Simulation summary

Crystal, System, Theory, Remark, Result
a-InGaZnO4 with OH coverage of 6.9 nm⁻², "surface Zn atom (bonded to 4 O, and to Cl of the adsorbate; 3.4 Å below the adsorbate-free surface's top heavy atom) beside intact adsorbed SiCl4, adsorbed at an areal density of 0.86/nm²", r²SCAN ΔSCF on r²SCAN+rVV10 geometries, "its lab check passed, but had no case like this; one small patch, and a learned potential made the glass; the surface is metastable, as it has a lower form; its calibration, in a metal, may not carry over; at best metastable, as a reacted form is lower", "Zn 2p3/2 core-level binding energy (CLBE, from the surface's pre-adsorption vacuum level, aligned to one measured peak) 1026.10 eV"
hydroxylated wurtzite ZnO(0001) (5.6 bridging OH/nm²), surface Zn atom (bonded to 5 O; 1.1 Å below the surface's top heavy atom; one of 6 alike), r²SCAN ΔSCF on r²SCAN+rVV10 geometries, "the slab has an unscreened polarization field; its calibration, in a metal, may not carry over", Zn 2p3/2 photoelectron peak position on a vacuum-referenced binding-energy scale calibrated with one experimental line 1024.53 eV